Calculated properties

Ag2TeO3 (silver tellurite) (space group C2/m, #12) by r2SCAN+rVV10 → formation energy -0.62 eV/atom
Ca2MgO3 (space group P-3m1, #164), La at the Ca position (LaCa), growth conditions giving the lowest defect formation energy by r2SCAN with HSE06 band edges (remark: further charges may be stable) → formation energy with Fermi level at valence band top (charge +1) -3.20 eV
ordered Hf0.75Ti0.25O2 (space group P-1, #2), O vacancy defect (VO), 2i site at (0.43, 0.66, 0.92), under the growth conditions most favorable for the defect by r2SCAN with HSE06 band edges (remark: further charges may be stable) → formation energy with Fermi level in mid gap -0.39 eV
ZnTe (space group F-43m), Cl on Te's site next to P on Te's site by DFT (r2SCAN) (remark: the host may rearrange around Cl_Te–P_Te(-2)) → transition level above valence band (0/-2) 1.71 eV
Fe2VSe4 (space group C2/m, #12), (20-1)-oriented surface, Se-terminated, with Se and Fe beneath by DFT (r2SCAN) → moment within spheres of topmost atoms (Fe) 3.20 μB, moment within spheres of topmost atoms (V) 1.91 μB
ZnSe (zinc selenide), H interstitial defect (H_i) by hybrid DFT (HSE06) → transition level above valence band (+1/-1) 1.76 eV, transition level below conduction band (+1/-1) 0.65 eV
α-quartz SiO2 (space group P3221), interstitial H by hybrid DFT (HSE06) → transition level above valence band (+1/-1) 5.12 eV, transition level below conduction band (+1/-1) 2.66 eV
TaI2Cl2 (space group Immm), Se on Cl's site by hybrid DFT (HSE06) → transition level above valence band (+1/0) 0.41 eV, transition level below conduction band (+1/0) 1.59 eV, transition level above valence band (0/-1) 1.13 eV, transition level below conduction band (0/-1) 0.87 eV
BaCoGa (space group P2_1/m, #11) by r2SCAN+rVV10 → net magnetic moment 0.40 μB/atom
RuO3 (space group P6322), (10-12) surface, ending in 2 O over Ru, 2 O and Ru by DFT (r2SCAN) → work function 6.62 eV
Sr5Al9 (space group R-3m, #166), (10-11)-oriented surface, terminated by a half-occupied layer of Sr, with Sr and Al beneath by DFT (r2SCAN) → surface energy 0.75 J/m2
cubic Laves phase EuPt2, (110)-oriented surface, terminated by a half-occupied layer of Pt, with EuPt beneath by DFT (r2SCAN) → tensile surface stress averaged over directions 0.8 N/m
Li2CN2 (lithium cyanamide) (space group I4/mmm, #139), Ca at the Li position (CaLi), growth conditions giving the lowest defect formation energy by r2SCAN with HSE06 band edges → formation energy with Fermi level in mid gap 1.15 eV
In6SbO12 (space group R-3, #148), (21-34)-oriented surface, terminated by InO3 (out of In4SbO6), with InO (out of InO3), 2 O (out of InO3), In3SbO3 (out of In4SbO6) and InO3 beneath by DFT (r2SCAN) → surface energy 1.22 J/m2
ReO3-type iron(III) fluoride (space group Pm-3m, #221), (110)-oriented surface, terminated by a half-occupied layer of FeF, with 2 F beneath, from the bulk band edges by hybrid DFT (HSE06) → ionization energy 11.79 eV
PbSnTe2 (space group R3m), F on Te's site, site 3a at 0 0 0.77, in the growth that favours it most by r2SCAN+rVV10 with HSE06 band edges → formation energy with Fermi level at valence band top (charge +1) 0.77 eV, formation energy with Fermi level at valence band top (charge -1) 1.39 eV
MoSeS (molybdenum sulfide selenide) (space group P6_3mc, #186) by r2SCAN+rVV10 → exfoliation energy 24.2 meV/Å², exfoliation energy 73 meV/atom, layer step in vacuum level 0.74 eV, layer thickness between outermost nuclei 3.21 Å
Ba2Ta15O32 (space group R-3, #148), (01-12)-oriented surface, terminated by 2 O, with O beneath by DFT (r2SCAN) → surface energy 1.56 J/m2
Mg2CdZnO4 (space group I-42m, #121), Mg vacancy defect (VMg) by r2SCAN with HSE06 band edges → zero phonon line (electron capture at charge -1) 0.94 eV, relaxation energy (electron capture at charge -1) 0.75 eV, mean phonon energy (electron capture at charge -1) 52 meV, lower bound on the Huang Rhys factor (electron capture at charge -1) 14.3, classical barrier to nonradiative capture (electron capture at charge -1) 0.01 eV
post-perovskite CaPtO3, (001)-oriented surface, O-terminated, with Pt beneath, from the bulk band edges by DFT (r2SCAN) → electron affinity 5.03 eV
LiTbSe2 (space group R-3m, #166), Zr at the Tb position (ZrTb), growth conditions giving the lowest defect formation energy by r2SCAN with HSE06 band edges (remark: further charges may be stable) → formation energy with Fermi level at valence band top (charge +1) -1.49 eV, formation energy with Fermi level at valence band top (charge 0) 0.36 eV, formation energy with Fermi level at valence band top (charge -1) 2.94 eV
CaSn4Te5 (space group I4/mmm, #139), (001)-oriented surface, SnTe-terminated, with SnTe and CaTe beneath, from the bulk band edges by hybrid DFT (HSE06) → ionization energy 3.98 eV
SrSc2S4 (space group Pnma, #62), Mg at the Sc position (MgSc), 4c lattice site at (0.06, 0.25, 0.39) in reduced coordinates by r2SCAN with HSE06 band edges (remark: further charges may be stable) → transition level above valence band (+1/-1) 0.16 eV, transition level below conduction band (+1/-1) 2.18 eV
CsAgHfTe3 (space group P2_1/m, #11), Al at the Hf position (AlHf) by hybrid DFT (HSE06) → transition level above valence band (0/-1) 0.03 eV, transition level below conduction band (0/-1) 0.74 eV